First-principles data

r2SCAN+rVV10 predicts that Ga2WN4 in R-3 has a crystallographic density Dx of 6.61 g/cc, an energy above the convex hull of competing phases of 118 meV atom⁻¹ and an atomisation energy per atom of 5.32 eV atom⁻¹.
r2SCAN gives Ba2SrAl2N4 in P21/c a volume per atom of 17.0 Å³/atom.
r2SCAN predicts that the (01-12) surface of AuRhS2 in R-3m has a surface formation energy of 0.64 J/m².
HSEsol gives Cs₂SbICl₅ in No. 123 a calculated smallest valence-to-conduction band separation at the same k-point of 0.99 eV, a calculated energy gap including spin-orbit interaction of 0.80 eV, a crystallographic density Dx of 3.74 g/cc and an energy above the convex hull of competing phases of 19 meV atom⁻¹.
r2SCAN gives YNi₂C₂ in No. 8 an enthalpy of formation of -0.29 eV atom⁻¹.
r2SCAN gives ScPt4Al in Pmn21 an enthalpy of formation of -1.03 eV atom⁻¹.
As measured, SnTe (Fm-3m) has a density of 6.478 g/cm³ and a cohesive energy of 568 kJ/mol (heats of formation). r2SCAN+rVV10 predicts that SnTe in No. 166 has a crystallographic density Dx of 6.08 g/cc, an energy above the convex hull of competing phases of 22 meV atom⁻¹, an atomisation energy per atom of 3.25 eV atom⁻¹ and a density of states at the Fermi energy of 0.03 per eV per atom.
r2SCAN predicts that MgInN in P-3m1 has a volume per atom of 16.0 Å³/atom.
r2SCAN predicts that ScGaO in No. 139 has a crystallographic density Dx of 4.21 g/cc, an energy above the convex hull of competing phases of 232 meV atom⁻¹, an atomisation energy per atom of 5.37 eV atom⁻¹ and a density of states at the Fermi energy of 0.27 per eV per atom.
r2SCAN predicts that the (101) TiMo₂Mn₂Ru₄Zn₂Sb surface in No. 139 has a workfunction of 4.47 eV.
the RPA on formation and cohesion (on r2SCAN's orbitals) predicts that IrSbTe in P213 has an E_f (RPA) of -0.50 eV atom⁻¹ and a RPA atomization energy per atom of 4.57 eV atom⁻¹.
r2SCAN predicts that YSn in No. 63 has an enthalpy of formation of -0.85 eV atom⁻¹.
r2SCAN gives Ti₄NbMoAl₂ in No. 38 a volume per atom of 16.3 Å³/atom.
r2SCAN+U predicts that Ti₂RuIr₂SiO₁₂ in No. 65 has a maximum magnetic moment on an individual atom of 0.72 μ_B, a saturation magnetization of 0.00 T, a spin polarization ratio at the Fermi energy (absolute value) of 0.00 % and an energy advantage of parallel spin alignment over the best alternative arrangement of -34 meV per magnetic atom.
r2SCAN predicts that MoCrAl₂Ge₂ in No. 151 has a crystallographic density Dx of 6.56 g/cc, an atomisation energy per atom of 4.18 eV atom⁻¹ and a density of states at the Fermi energy of 0.255 per eV per atom.
r2SCAN predicts that MgCuZn₃ in No. 144 has an enthalpy of formation of -0.15 eV atom⁻¹.